Simulation summary

We ran PET-OMat-S (machine-learned potential) on the (11$\bar{2}$0) face of Cd-Pb compound CdPb (P$\bar{6}$m2) (10.2 Å film) and found that its specific surface energy is 0.22 J/m2.

We ran SevenNet-l3i5 (machine-learned potential) on the (010) face of orthorhombic platinum silicide (5.4 Å film) and found that its specific surface energy is 1.35 J/m2.

When the (001) surface of V3Si4As2 (C222) (19.3 Å film) is calculated with PET-MAD-S 1.6 (machine-learned potential), the specific surface energy is 1.96 J/m2.

When the (100) face of W-Mo compound W$_5$Mo$_2$ (Fmmm) (6.4 Å film) is calculated with EAM (force field), the specific surface energy is 2.84 J/m2.

When the (100) surface of RuGa3 (P42/mnm) (9.6 Å film) is calculated with PET-OMat-S (machine-learned potential), the specific surface energy is 1.75 J/m2.

When the (001) face of GeO$_4$Si (P2$_1$) (7.1 Å film) is calculated with PBE+D3 (remark: doubtful: it includes the strain energy of another functional's geometry), the specific surface energy is 1.45 J/m2.

When the (001) surface of Co2C (Pnnm) (5.7 Å film) is calculated with DFT-LDA, the specific surface energy is 3.44 J/m2.

We ran r²SCAN on the (001) face of FeSi-type AlPt (9.7 Å film) (remark: doubtful: it includes the strain energy of another functional's geometry) and found that its specific surface energy is 1.55 J/m2.

When the (11$\bar{2}$0) face of scandium niobium carbide (ScNbC$_2$) (R$\bar{3}$m) (4.8 Å film) is calculated with PET-OMat-S (machine-learned potential), the specific surface energy is 2.97 J/m2.

We ran GGA-PBEsol on the (11$\bar{2}$0) face of dicalcium nitride (R$\bar{3}$m) (7.1 Å film) and found that its specific surface energy is 0.84 J/m2.

We ran WC on the (110) face of CsCl-type AuZn (11.2 Å film) (remark: doubtful: it includes the strain energy of another functional's geometry) and found that its specific surface energy is 1.19 J/m2.

When the (11$\bar{2}$0) face of CGe$_3$ (P3m1) (7.1 Å film) is calculated with PBE+D3(BJ) (remark: doubtful: it includes the strain energy of another functional's geometry), the specific surface energy is 0.52 J/m2.

When the (110) face of B2 CuZn (6.3 Å film) is calculated with PET-OMat-S (machine-learned potential), the specific surface energy is 1.08 J/m2.

We ran WC on the (0001) face of A-type lutetium oxide (11.4 Å film) (remark: doubtful: it includes the strain energy of another functional's geometry) and found that its specific surface energy is 0.96 J/m2.

When the (001) face of niobium nitride (Nb$_3$N$_5$) (Cmcm) (5.2 Å film) is calculated with GGA-PBE, the specific surface energy is 1.50 J/m2.

When the (010) face of niobium tungsten boride (NbWB$_2$) (Amm2) (9.6 Å film) is calculated with GGA-PBEsol (remark: doubtful: it includes the strain energy of another functional's geometry), the specific surface energy is 4.24 J/m2.

We ran GGA-PBE on the (11-20) surface of HgZnS2 (P3m1) (5.9 Å film) (remark: doubtful: it includes the strain energy of another functional's geometry) and found that its specific surface energy is 0.20 J/m2.

We ran MACE-MPA-0 (machine-learned potential) on the (11$\bar{2}$0) face of BInP$_2$ (P3m1) (5.5 Å film) and found that its specific surface energy is 0.02 J/m2.

We ran PET-OMat-S (machine-learned potential) on the (010) face of AsNb$_2$P (Imm2) (3.4 Å film) and found that its specific surface energy is 1.82 J/m2.

When the (100) face of silver selenide (Cmcm) (6.8 Å film) is calculated with LAK (remark: doubtful: it includes the strain energy of another functional's geometry), the specific surface energy is 0.38 J/m2.

We ran r²SCAN on the (110) face of cubic boron arsenide (15.2 Å film) and found that its specific surface energy is 1.60 J/m2.

When the (100) face of Fe-Co-Ni compound FeCoNi (I4mm) (6.1 Å film) is calculated with GGA-PBEsol, the specific surface energy is 2.74 J/m2.

As measured, Pb (fcc, Fm-3m) has a mean surface energy of 0.61 J/m² (value for 0 K). We ran EAM (force field) on the (0001) surface of hcp Pb (P63/mmc) (17.5 Å film) and found that its specific surface energy is 0.35 J/m2.

We ran GGA-PBE on the (110) face of Y-V-Ru compound YVRu$_2$ (P4/mmm) (6.5 Å film) (remark: doubtful: it includes the strain energy of another functional's geometry) and found that its specific surface energy is 1.50 J/m2.

When the (100) face of BiCuOTe (P4/nmm) (4.0 Å film) is calculated with GGA-PBE, the specific surface energy is 0.26 J/m2.

We ran PET-OMat-S (machine-learned potential) on the (001) surface of Ni3Sn4 (C2/m) (14.9 Å film) and found that its specific surface energy is 0.84 J/m2.

We ran PET-OMat-S (machine-learned potential) on the (110) surface of WGeSi (I4mm) (9.2 Å film) and found that its specific surface energy is 1.72 J/m2.

When the (11$\bar{2}$0) face of scandium gallium aluminum nitride (ScGaAlN$_3$) (P3m1) (8.1 Å film) is calculated with r²SCAN, the specific surface energy is 1.69 J/m2.

When the (111) face of Au-Bi compound AuBi$_2$ (Fm$\bar{3}$m) (16.4 Å film) is calculated with r2SCAN+D4 (remark: doubtful: it includes the strain energy of another functional's geometry), the specific surface energy is 0.61 J/m2.

When the (11$\bar{2}$0) face of Ru-Co-Ni compound RuCoNi (P3m1) (5.1 Å film) is calculated with r²SCAN (remark: doubtful: it includes the strain energy of another functional's geometry), the specific surface energy is 2.50 J/m2.

We ran DFT-LDA on the (110) face of vanadium cobalt silicide (VCoSi) (F$\bar{4}$3m) (11.5 Å film) (remark: doubtful: it includes the strain energy of another functional's geometry) and found that its specific surface energy is 3.16 J/m2.

We ran MEAM (force field) on the (001) face of Co-Cu compound Co$_3$Cu$_2$ (Immm) (19.0 Å film) and found that its specific surface energy is 1.54 J/m2.